Simulation summary

The etch step (*O)3Si(OH) + HBr(g) → (*O)3SiBr + H2O(g) (HBr replacing OH) on amorphous SiO2 with 4.1 OH per nm² (at a site where one Si atom starts bonded to O at 1.59, O at 1.61, O at 1.64, O at 1.65 Å, 1.45 nm² cell) was studied in ωB97M-V//r²SCAN+rVV10 with a CCSD(T) cluster correction (remark: r2SCAN+rVV10 missed its lab check on barriers; a lower path may exist; one patch of a glass that a learned potential made; one site of one small amorphous model; the surface is metastable, as it has a lower form), where its activation energy from the adsorbed state equals 1.35 eV, its transition-state energy vs. reactants at infinite separation equals 1.01 eV, its reverse barrier height referenced to the adsorbed products equals 0.63 eV and its highest overall barrier between any state and a later state, with the desorption step counted equals 1.35 eV.
The etch step (*Si)GeI3 + HF(g) → *SiH + GeI3F(g) (HF breaking the last Ge-Si back bond) on Si(111) with every top Si atom bearing a single H (1.15 nm² surface cell) was studied in HSE06-D3(BJ)//r²SCAN+rVV10 with a CCSD(T) cluster correction (remark: r2SCAN+rVV10 missed its lab check on barriers), where its activation energy from the adsorbed state equals 2.82 eV, its transition-state energy vs. reactants at infinite separation equals 2.63 eV and its reverse barrier height referenced to the adsorbed products equals 2.54 eV.
The reaction GeH2(g) + Cl* → GeH2Cl* (insertion in a surface bond) at a surface Ge atom next to Ge on Cl-covered Si(001)-2×1 (2.36 nm² surface cell) was studied in ωB97M-V//r²SCAN+rVV10 (remark: not checked against measurements; a barrierless path may exist), where its activation energy from the adsorbed state equals 0.11 eV, its saddle-point energy relative to the separated reactants equals -0.36 eV, its reverse barrier height Eb,rev equals 1.78 eV and its ΔE‡_overall, largest rise from any state to a subsequent one equals 0.11 eV.
The etch step (*Ge)3GeCl + HCl(g) → (*Ge)2GeCl2 + *GeH (HCl breaking the Ge-Ge back bond) on Ge(111), with one Cl on each top Ge atom (1.25 nm² cell) was studied in rev-vdW-DF2//r²SCAN+rVV10 (remark: r2SCAN+rVV10 missed its lab check on barriers), where its activation energy from the adsorbed state equals 2.41 eV, its transition-state energy vs. reactants at infinite separation equals 2.27 eV, its transition-state energy relative to the final state, ETS − EFS equals 1.09 eV and its max_(i<j) (Ej − Ei) along the reaction path equals 2.41 eV.
Within rev-vdW-DF2//r²SCAN+rVV10, the reaction PH3(g) → PH2* + H* (dissociative adsorption; PH2 goes to the Ga atom and H to the As atom) at two bonded surface atoms (bare Ga and bare As) on clean In0.5Ga0.5As(110) (1.46 nm² cell) (remark: r2SCAN+rVV10 missed its lab check on barriers; one random arrangement of the alloy) is found to have an activation energy from the adsorbed state of 1.30 eV, a saddle-point energy relative to the separated reactants of 0.69 eV and a reverse barrier height Eb,rev of 1.05 eV.
Within ωB97M-V//r²SCAN+rVV10, the ligand transfer O* + Hhfac → O-H* + hfac*, which hands hfac to a top Al atom (originally bonded to 3 O) on unmodified α-Al2O3(0001) surface (1.37 nm² surface cell) (remark: not checked against measurements; a barrierless path may exist; a higher saddle may lie on the way; a lower path may exist; the saddle covers only a later part of the step; the saddle may be that of another motion) is found to have an activation energy referenced to the starting configuration of the path of 0.60 eV, a transition-state energy vs. reactants at infinite separation of -2.23 eV and a max_(i<j) (Ej − Ei) along the reaction path of 0.60 eV.
The reaction Ru(C6H6)(chd·H)* + H2 → RuH(C6H6)(chd·H)* + H* (with that H on an atom that held the fragment) on amorphous Si3N4 with 4.3 NH2 and 4.3 NH per nm², carrying the product of N-H* + Ru(C6H6)(chd) → N-Ru(C6H6)(chd·H)* (1.16 nm² cell) was studied in rev-vdW-DF2//r²SCAN+rVV10 (remark: not checked against measurements; a lower path may exist; its edge-sharing tetrahedra may be unusually reactive; one patch of a glass that a learned potential made; the precursor's own reaction is doubtful; the slab has a lower form), where its activation barrier from the adsorbed state equals 0.49 eV, its ETS − E(separated reactants) equals 0.35 eV and its highest energy barrier from a minimum lying on the path itself equals 0.76 eV.
The reaction Mo(cht)(CO)3 → Mo(cht)(CO)2* + CO* (Mo(cht)(CO)3 = tricarbonyl(cycloheptatriene)molybdenum) on bare W(110) surface (1.13 nm² supercell) was studied in r²SCAN+rVV10 (remark: this method missed its lab check on barriers; the adsorbed molecule has a nearly broken bond), where its activation barrier from the adsorbed state equals 0.50 eV.
Within optB88-vdW//r²SCAN+rVV10, the reaction acetone → C3H5O* + H* (by C-H scission, on the surface's metal atoms) on clean TiN(100) (1.16 nm² supercell) (remark: r2SCAN+rVV10 missed its lab check on barriers) is found to have an activation barrier from the adsorbed state of 1.02 eV and an ETS − E(separated reactants) of -0.13 eV.
Within rev-vdW-DF2//r²SCAN+rVV10, the reaction H2(g) + Cl* → H* + HCl(g) (exchange with a surface group; the two bonds swap partners) at a surface C atom at a step's edge on bilayer-stepped 4H-SiC(0001), otherwise H-saturated (C-H at a neighbouring site, 2.62 nm² periodic surface cell) (remark: not checked against measurements; other bonds change too) is found to have an activation energy from the adsorbed state of 2.43 eV, a saddle-point energy relative to the separated reactants of 2.36 eV and an Eb,rev referenced to the adsorbed products of 3.62 eV.
Within rev-vdW-DF2//r²SCAN+rVV10, the reaction OH* + iPrOH → OiPr* + H2O (iPrOH = isopropanol) on amorphous HfO2 with 6.7 OH/nm² (1.19 nm² supercell) (remark: r2SCAN+rVV10 missed its lab check on barriers; one patch of a glass that a learned potential made) is found to have an activation barrier from the adsorbed state of 0.50 eV and an ETS − E(separated reactants) of -0.55 eV.
Within PBE0-D3(BJ) on r²SCAN+rVV10 geometries, the reaction Si-O + NH3 → Si-NH2 + H-O of one molecule with one Si-O bond in amorphous phase of MgSiO3 (at one 1.56 Å bond picked for a low transition state and for a low product, with the attacked Si bonded to 4 O, and the leaving O to 1 Si and 1 Mg at an angle of 135° to the bond) (remark: barely checked against measurements; a learned potential made the glass; other bonds change too; probably about 0.2 eV too low, to judge by coupled cluster on molecules; the search is unsure in glasses with a metal; includes the molecule's move from another atom, where it may react more easily; the attacked bond doesn't fully break; a higher saddle may lie on the way) is found to have an ETS − E(lowest state of the molecule beside the bond) of 1.43 eV.
Within r²SCAN+rVV10, the reaction O-H* + Ru(PhEt)(Et-chd) → O-Ru(Et-chd)(PhEt·H)* (Ru(PhEt)(Et-chd) = (1-ethyl-1,4-cyclohexadiene)(ethylbenzene)ruthenium) on hydroxylated monoclinic ZrO2(-111), with 4.5 bridging OH per nm² (1.33 nm² cell) (remark: this method missed its lab check on barriers; a higher saddle may lie on the way; a lower path may exist) is found to have an activation barrier from the adsorbed state of 2.21 eV and an ETS − E(separated reactants) of 1.08 eV.
Within r²SCAN+rVV10, the etch step *CuCl + *Cl → CuCl2(g) (the Cu is an adatom, and takes Cl from the terrace) on Cu(100) with 5.9 Cl per nm² on its terrace (1.01 nm² cell) (remark: not checked against measurements) is found to have an E_act of 0.08 eV and a reverse barrier height referenced to the adsorbed products of 0.33 eV.